## ordered Hf₀.₇₅Ti₀.₂₅ (P6₃/mmc, hexagonal), slab: large
RPBE results
adsorption energy of atomic chlorine at the GGA-RPBE level: -2.43 eV
OH adsorption energy (RPBE): -2.20 eV
energy of adsorption of Cl minus that of OH using the Hammer–Hansen–Nørskov revised PBE (RPBE) functional: -0.23 eV